r2SCAN meta-GGA gives Fe5Ir7 (I-4m2) a density of 16.75 g/cm³, an energy above competing phases of 96 meV/atom, a cohesive energy of 6.18 eV/atom and a states at Fermi level of 0.85 per eV per atom.